[HSE06] polar orthorhombic HfO2 (space group Pca2_1), Zr_{Hf}-Ti_{Hf}, charge -2, spin 1, about C1 symmetry, nucleus: Hf with 7 O at 2.06 to 2.22 Å, 3.45 Å from the atom with the most spin (remark: hardly checked against measurements for such a metal; the electron may be partly the host's own; the isotropic part lacks core polarization): isotropic hyperfine coupling constant of ¹⁷⁷Hf = 3.70 MHz, dipolar ¹⁷⁷Hf hyperfine coupling constant T (A∥ = a_iso + 2T) = -0.14 MHz